TiBe3 (space group R-3m, no. 166); r2SCAN; interband ε2 (3 eV) 14; interband ε2 (5 eV) 7.3
Y5Cu3 (space group P4/mmm, no. 123); r2SCAN; interband ε2 (3 eV) 6.2; interband ε2 (5 eV) 6.9